Simulation summary

We ran vdW-DF-cx on LaHfRh2 [P4/mmm] and found that its calculated electronic band gap is 0.0 eV.
When Au2In [Fd-3m] is calculated with DFT (LDA), the mean atomic volume is 19 Å³/atom.